Calculations on an O atom (neighbours Ga at 1.84 Å (which has 4 O), Ga at 1.88 Å (3 O), In at 2.17 Å (6 O); 2.49 Å from the defect) at an O vacancy (charge 0; the missing O was bonded to 1 In and 2 Ga; nearest metals Ga at 1.5 Å, In at 1.6 Å, Ga at 2.6 Å, Ga at 3.3 Å and In at 3.4 Å) in amorphous In-Ga-O with In:Ga = 1:1 with r²SCAN (remark: such values missed their lab check; a learned potential made the glass) yield a quadrupole coupling C_Q of ¹⁷O of 6.07 MHz and a field-gradient asymmetry η of 0.14.
Calculations on the O-site Cl dopant in amorphous InGaZnO (In/Ga/Zn = 3/1/1) (site-averaged) with HISS (remark: a learned potential made the glass; not checked against measurements; some sites trap no further electrons; some of its traps are shallow in r2SCAN, and may ionise in a larger cell) yield a transition level below conduction band (+1/-1) of -0.94 eV.
Calculations on randomly placed Ir atoms on Al sites in Al3Sc in Pm-3m (2.9 per 100 lattice sites, or 4% of the Al sites) with PBEsol yield a density of states at the Fermi level of 0.35 states/(eV atom).
With r²SCAN, we obtain for the N–vacancy complex (N<sub>O</sub>–V<sub>O</sub>) in zircon-type ZrSiO<sub>4</sub> (charge state +3) a Bader charge of O (one atom 3.1 Å from the defect's centre) of -1.49 e, a Bader charge of O (mean over 2 atoms 3.2 Å from the defect's centre) of -1.50 e, a Bader charge of O (one atom 3.3 Å from the defect's centre) of -1.48 e, a Bader charge of Si (one atom 3.5 Å from the defect's centre) of 3.18 e, a Bader charge of Si (one atom 3.6 Å from the defect's centre) of 3.17 e and a Bader charge of O (one atom 3.7 Å from the defect's centre) of -1.48 e.
Calculations on gaseous ZrCl(OMe)3 (name: chlorotrimethoxozirconium) with G0W0@ωB97X-D3(BJ)//ωB97X-D3(BJ) (remark: not checked against measurements) yield a binding energy of occupied level 7 (counted from the highest, with levels of like energy grouped) of 15.5 eV, a binding energy of occupied level 8 (counted from the highest, with levels of like energy grouped) of 15.5 eV, a binding energy of occupied level 9 (counted from the highest, with levels of like energy grouped) of 15.7 eV, a binding energy of occupied level 10 (counted from the highest, with levels of like energy grouped) of 22.0 eV, a binding energy of occupied level 11 (counted from the highest, with levels of like energy grouped) of 23.4 eV and a binding energy of occupied level 12 (counted from the highest, with levels of like energy grouped) of 30.1 eV.
Calculations on the elementary step Ir(CH<sub>2</sub>CHCH<sub>2</sub>)<sub>3</sub>* → Ir(CH<sub>2</sub>CHCH<sub>2</sub>)<sub>2</sub>(CH<sub>2</sub>CHCH)* + H* on H-covered Ir(211) with 5.5 preadsorbed H atoms per nm² (1.82 nm² surface supercell) with harmonic transition-state theory on optB88-vdW//rev-vdW-DF2 (remark: the same calculation in rev-vdW-DF2 missed its lab check on clean surfaces' barriers; the barrier may be too high, as the path starts above the reactants' lowest state; any barrier to entering the layer is left out; may be too fast, as any rise to the separated fragments isn't counted) yield a log10 of the reaction probability per collision from the gas (300 °C, if the layer doesn't block it) of 0.0.
Calculations on interstitial F in non-crystalline In-Zn oxide of metal ratio In:Zn = 1:2 (site where it relaxes to a fluoride ion in the -1 charge state, F coordinated to Zn (1.90 Å) and In (2.44 Å), Fermi level at the CBM, relative to ½F<sub>2</sub>) with r²SCAN (remark: a learned potential made the glass; not checked against measurements; one site in one model; includes a lasting rearrangement of the glass) yield a formation energy (charge -1) of -2.75 eV.
Calculations on the H-decorated V_Ga near the As-terminated interface of Al<sub>2</sub>O<sub>3</sub> on In<sub>0.5</sub>Ga<sub>0.5</sub>As(001) (d = 5.4 Å into In<sub>0.5</sub>Ga<sub>0.5</sub>As, interface 1: upper As-term. In<sub>0.5</sub>Ga<sub>0.5</sub>As(001)/Al<sub>2</sub>O<sub>3</sub>) with HISS (remark: one site in one model; includes a wider rearrangement of the stack; the same calculation in HSE06 missed its lab check) yield a transition level above valence band of In0.5Ga0.5As (+2/0) of 0.31 eV and a transition level above valence band of In0.5Ga0.5As (0/-2) of 0.44 eV.
With HSE06-D3(BJ)//r2SCAN+rVV10, we obtain for the reaction Si3H8(g) + H* → SiH3* + Si2H6(g) (exchange with a surface group; the molecule's Si atom gives one of its own H atoms to the leaving group, and takes the surface's) at a surface Si atom on H-covered Si(110) (surface cell area 1.25 nm²) (remark: not checked against measurements) an activation barrier (largest rise from a minimum to a saddle) of 1.82 eV and a reverse barrier (largest rise from a minimum to a saddle) of 1.86 eV.
With RPBE on r2SCAN geometries, we obtain for dissolved Ca in Nb2N in P-31m (rich limits set by the pure elements or spontaneous vacancies, ignoring other compounds) (remark: the same calculation in r2SCAN missed its lab check) an equilibrium activation energy of diffusion by Nb vacancies, from its most stable site (Nb-rich) of 5.72 eV and an equilibrium activation energy of diffusion by Nb vacancies, from its most stable site (N-rich) of 4.50 eV.
Calculations on a Zn atom (bonded to 4 O; 3.24 Å from the defect) at an O vacancy holding one H (charge +1; as H on metal; the missing O was bonded to 2 In and 2 Zn; nearest metals Zn at 1.9 Å, In at 2.2 Å, In at 2.4 Å, Zn at 2.7 Å and Zn at 3.6 Å) in amorphous In-Zn-O with In:Zn = 1:5 with LAK on r2SCAN geometries (remark: such values missed their lab check; a learned potential made the glass) yield a quadrupole coupling C_Q of ⁶⁷Zn of -18.7 MHz.
Calculations on Al(C2H5)Cp adsorbed on Al/Cu-terminated η2-CuAl(001) (axes b < c < a) with rev-vdW-DF2 yield a shortest bond from adsorbate Al to surface Cu of 2.29 Å, a shortest bond from adsorbate Al to surface Al of 2.96 Å, a shortest bond from adsorbate C to surface Al of 2.02 Å, a longest Al-C bond length within the adsorbate of 2.43 Å and a longest C-C bond length within the adsorbate of 1.56 Å.
Calculations on SiBr<sub>2</sub>I<sub>2</sub>* → SiBr<sub>2</sub>I* + I* on Si-terminated ZrSi<sub>2</sub>(021) (c < a < b) with rev-vdW-DF2 (remark: not checked against measurements) yield a reaction energy (each species adsorbed separately) of -1.81 eV.
With LAK on r2SCAN geometries, we obtain for Ca-doped InP (F-43m, 6.1×10²⁰ cm⁻³, 3.12% of In sites substituted) (neutral dopants in a periodic supercell, lattice constants fixed at the undoped r2SCAN+rVV10 values, without SOC) (remark: the same calculation in HSE06 missed its lab check) a computed change in the band gap on doping (between the host-like band edges) of 0.048 eV.
Calculations on O-site vacancy in 1:5 Ga:Zn amorphous oxide (cation atomic ratio) (150-atom supercell, sample 5) with HSE06 (relaxed in HSE06) + transition-state theory with r2SCAN prefactors (remark: a learned potential made the glass; not checked against measurements) yield a log10 of the diffusivity's Arrhenius prefactor in cm²/s (charge +2, 100 to 400 °C) of -1.2.
Calculations on an O-vacancy–2H complex near the interface of an orthorhombic Hf<sub>0.5</sub>Zr<sub>0.5</sub>O<sub>2</sub>(100) layer on amorphous Al<sub>2</sub>O<sub>3</sub> (in the amorphous Al<sub>2</sub>O<sub>3</sub>, 0.7 Å away from interface 1) with r²SCAN (remark: one site in one model; a metastable level in HSE06; the passivant doesn't stay bonded at the defect; the same calculation in HSE06 missed its lab check) yield a transition level above valence band of orthorhombic Hf0.5Zr0.5O2 (+4/+3) of 3.37 eV.
With r²SCAN, we obtain for ZrO<sub>2</sub> (polar orthorhombic, No. 29) doped with Ge and Ti on 6.25% and 6.25% of the cation sites respectively (stress-free, one Zr<sub>28</sub>Ge<sub>2</sub>Ti<sub>2</sub>O<sub>64</sub> SQS, homogeneous ferroelectric reversal along the tetragonal-mediated path) (remark: the same calculation in r2SCAN+rVV10 missed its lab check; the polar phase is strongly distorted; real films switch at far lower fields) an intrinsic coercive field from the path's steepest slope (forward) of 10.3 MV/cm and an intrinsic coercive field from the path's steepest slope (backward) of 5.3 MV/cm.
Calculations on a missing arsenic atom near the interface of In<sub>0.5</sub>Al<sub>0.5</sub>As coherently grown on In<sub>0.5</sub>Ga<sub>0.5</sub>As(001) (z = 5.1 Å into In<sub>0.5</sub>Al<sub>0.5</sub>As, with z = 0 at interface 1, site surrounded by 2 Al and 2 In nearest neighbours) with HSE06 (remark: one site in one model) yield a net spin moment (charge state +1) of 0.00 μB and a shortest distance across the vacancy, In-In (charge state +1) of 3.08 Å.
Calculations on the pre-reactive complex in the gas-phase reaction of In(CH<sub>3</sub>)<sub>3</sub> with (CH<sub>3</sub>)<sub>3</sub>CNH<sub>2</sub> forming In((CH<sub>3</sub>)<sub>3</sub>CNH)(CH<sub>3</sub>)<sub>2</sub> and CH<sub>4</sub> (spin singlet) with ωB97X-D3(BJ) yield a In-C distance (bond that the reaction breaks) of 2.17 Å, a In-C Mayer bond order (bond that the reaction breaks) of 1.03, a H-N distance (bond that the reaction breaks) of 1.02 Å, a H-N Mayer bond order (bond that the reaction breaks) of 0.96, a In-N distance (bond that the reaction forms) of 2.40 Å and a In-N Mayer bond order (bond that the reaction forms) of 0.25.
Calculations on a shorted metal-ferroelectric-metal structure of Pca2_1 ZrO<sub>2</sub>(001) with W(110) as top and bottom electrodes (8 cation planes thick, bcc W strained to fit the film, abrupt single-domain model, polarization counted from cubic fluorite, with 1/2 N added for each outermost cation at its top interface, polarized away from the top interface, planes counted from the interface that the polarization points away from) with r2SCAN+rVV10 (remark: not checked against measurements) yield a density of states at the Fermi level in cation plane 7 of 0.0074 per eV per cation and a density of states at the Fermi level in cation plane 8 of 0.19 per eV per cation.
Calculations on Rh(CH<sub>2</sub>CHCH<sub>2</sub>)(CO)<sub>2</sub> + HF → RhH(CH<sub>2</sub>CHCH<sub>2</sub>)F(CO)<sub>2</sub> (gas phase, oxidative addition) with transition-state theory with Eckart tunneling on ωB97M-V//ωB97X-D3(BJ) (remark: this method missed its lab check on rates; may be far slower at low pressure) yield a log10 of the rate constant in cm³ molecule⁻¹ s⁻¹ (100 °C, high-pressure limit) of -34.5, a log10 of the rate constant in cm³ molecule⁻¹ s⁻¹ (200 °C, high-pressure limit) of -29.9, a log10 of the rate constant in cm³ molecule⁻¹ s⁻¹ (300 °C, high-pressure limit) of -26.9 and a log10 of the rate constant in cm³ molecule⁻¹ s⁻¹ (400 °C, high-pressure limit) of -24.8.
With rev-vdW-DF2, we obtain for the band of the Si-O stretch of OH bonded to Si (mixed with the bend of OH bonded to Si; the lower in wavenumber of 2 such; one mode per cell) at the reacting site after the step O-H* + Si(nPr)Cl3 → O-Si(nPr)Cl2* + HCl on a-SiO<sub>2</sub> (4.1 OH/nm²) (1.5 nm² supercell) (remark: not checked against measurements; one small patch, and a learned potential made the glass; the product may have lower forms) an infrared intensity (per cell, field normal to the surface) of 40 km/mol.
Calculations on Zn-site Li (Li<sub>Zn</sub>) in ordered Mg<sub>0.125</sub>Zn<sub>0.875</sub>Se in No. 216 (ordered alloy, Wyckoff position 4b, coordinated by 4 Se at an average distance of 2.47 Å) with HSE06 (remark: not checked against measurements) yield a lowest stable charge of -1 e.
With r²SCAN, we obtain for a Zn atom (bonded to 4 O; 3.98 Å from the defect) at an O vacancy (charge 0; the missing O was bonded to 4 In; nearest metals In at 2.0 Å, In at 2.1 Å, In at 2.2 Å, In at 2.6 Å and Ga at 3.5 Å) in amorphous In-Ga-Zn-O (In:Ga:Zn = 3:1:2) (remark: not checked against measurements; a learned potential made the glass; includes a lasting rearrangement of the glass; with the core hole its sign may differ) an initial-state Zn 1s binding-energy shift (relative to its element's mean in the defect-free film) of -0.17 eV and an initial-state Zn 1s binding-energy shift (relative to the same atom without the defect) of 0.19 eV.